Simulation summary

(0001) surface of β-Si3N4 covered by 6.0 NH2 and 6.0 NH per nm², reaction Hf-N-H* + AlCl3 → Hf-N-AlCl2* + HCl (next cycle's ligand exchange; following N-H* + HfCl4 → N-HfCl3* + HCl and then N-HfCl3* + NH3 → N-HfCl2(NH2)* + HCl and then N-HfCl2(NH2)* + NH3 → N-HfCl(NH2)2* + HCl and then N-HfCl(NH2)2* + NH3 → N-Hf(NH2)3* + HCl; the grafted Hf is bonded to one N and two NH2 of the surface), in-plane supercell area 1.50 nm² by r²SCAN+rVV10 (remark: not checked against measurements) => adsorption energy before reaction (negative if bound) -3.20 eV, reaction energy (from the separated reactants to the separated products) -1.50 eV, reaction energy (from the separated reactants to the adsorbed products, before desorption) -1.98 eV, desorption energy of the gaseous product 0.48 eV
In-Zn-O in the amorphous phase (In:Zn at. ratio 1:5), O atom (bonded to 1 In and 3 Zn; 3.20 Å from the defect) at interstitial H (charge +1; as a hydroxyl; nearest metals Zn at 2.4 Å, Zn at 2.5 Å, Zn at 2.6 Å, Zn at 2.6 Å and Zn at 2.7 Å) by HSE06 on r²SCAN geometries (remark: such values missed their lab check; a learned potential made the glass; includes a lasting rearrangement of the glass) => quadrupole coupling C_Q of ¹⁷O -2.95 MHz
amorphous In-Ga-Zn oxide (In:Ga:Zn = 1:3:2), Ga atom (bonded to 4 O; 3.56 Å from the defect) (the higher in coupling of 2 such) at an O vacancy holding one H (charge -1; as H on metal; the missing O was bonded to 3 Ga; nearest metals Ga at 1.6 Å, Ga at 1.8 Å, Ga at 2.1 Å, Ga at 3.4 Å and Ga at 3.6 Å) by r2SCAN (remark: such values missed their lab check; a learned potential made the glass; metals trap two of the electrons, and in HSE06 such forms are almost never as stable as charge +1) => quadrupole coupling C_Q of ⁷¹Ga 15.4 MHz, field-gradient asymmetry η 0.21
Rh2Si (space group Pnma), (101) surface, outer planes as cut: Rh/Si/Rh/Rh at depths of 0.0/0.2/0.6/1.4 Å, axes: 5.5 × 3.9 × 7.4 Å by rev-vdW-DF2 (remark: not checked against measurements) => surface energy 2.47 J/m2
zinc-blende Si0.5Ge0.5, H in an interstitial position, alloy with ordered site occupancy, spin-only moment 0 μ_B at charge state +1, 1 μ_B at charge state 0, higher-energy metastable configuration at charge state 0 by DD-r²SCAN (remark: one charge is never the lowest (negative U)) => mass-weighted displacement ΔQ between the charge states (+1/0) 1.02 amu^½ Å, largest displacement of an atom between the charge states (+1/0) 0.07 Å
amorphous In-Ga-Zn oxide (In:Ga:Zn = 1:1:4), Zn atom (bonded to 4 O; 3.75 Å from the defect) at interstitial H (charge -1; as H on metal; nearest metals Ga at 1.5 Å, Ga at 2.3 Å, Zn at 2.5 Å, Zn at 3.0 Å and Ga at 3.1 Å) by HSE06 on r²SCAN geometries (remark: such values missed their lab check; a learned potential made the glass; usually not the lowest form at this charge) => quadrupole coupling C_Q of ⁶⁷Zn 13.4 MHz
CH2CO on Ru(10-11) by r²SCAN+rVV10//rev-vdW-DF2 (remark: the same calculation in rev-vdW-DF2 missed its lab check) => adsorption energy (negative if bound) -2.88 eV, formation energy (against CH4(g), H2O(g) and H2(g)) 1.41 eV
Si(100)-(2×1), with one Cl on each dimer atom, reaction Cl* + Ge2H6 → H* + GeH2(GeH3)Cl, 1.18 nm² cell, gas at 10 Pa by transition-state theory on HSE06-D3(BJ)//r²SCAN+rVV10 (remark: r2SCAN+rVV10 missed its lab check on sticking probabilities) => log10 of the net rate per site in s⁻¹, ignoring competing reactions (150 °C) -14.7, log10 of the net rate per site in s⁻¹, ignoring competing reactions (250 °C) -11.9, log10 of the net rate per site in s⁻¹, ignoring competing reactions (350 °C) -9.9, log10 of the net rate per site in s⁻¹, ignoring competing reactions (450 °C) -8.5
restructured a-SiO2 terminated by free OH after adsorption of 0.7 HF molecules per nm², 1.45 nm² slab cell by rev-vdW-DF2//r²SCAN+rVV10 (remark: a rebuilt layer, which a real surface needn't reach; one patch of a glass that a learned potential made) => shift of the vacuum level from the unmodified surface (against the potential deep in the slab) 0.43 eV
the gas-phase abstraction Ir(EtCp)(cod) + CH3 → Ir(cyclo[C(CH2CH2)CHCHCHCH])(cod) + CH4, cod: 1,5-cyclooctadiene by transition-state theory with Eckart tunneling on r²SCAN-D4//ωB97X-D3(BJ) (remark: not checked against measurements) => log10 of the rate constant in cm³ molecule⁻¹ s⁻¹ (100 °C, high-pressure limit) -18.5, log10 of the rate constant in cm³ molecule⁻¹ s⁻¹ (200 °C, high-pressure limit) -17.6, log10 of the rate constant in cm³ molecule⁻¹ s⁻¹ (300 °C, high-pressure limit) -17.0, log10 of the rate constant in cm³ molecule⁻¹ s⁻¹ (400 °C, high-pressure limit) -16.4
cyclo[C(CH2CH3)(O)CHCHCHCHCH]* + * → cyclo[C(CH2CH3)(O)CCHCHCHCH]* + H* over Mo(321) by r²SCAN+rVV10//rev-vdW-DF2 (remark: not checked against measurements) => reaction energy (each species adsorbed separately) -0.40 eV
Cu2O(100) slab with 5.6 bridge-bonded OH per nm² (native Cu oxide model), bis(ethylcyclopentadienyl)ruthenium adsorbed on a full inhibitor layer of butanethiol (bound by BuSH + OH* → C4H9S* + H2O; 5.6 per nm²), cell footprint 1.43 nm², gas pressure set to 10 Pa by transition-state theory on optB88-vdW//r²SCAN+rVV10 (remark: not checked against measurements; crowded by its periodic images; with estimated vibrations) => log10 of the equilibrium fractional coverage by the intact molecule, ignoring reactions (250 °C) -8.1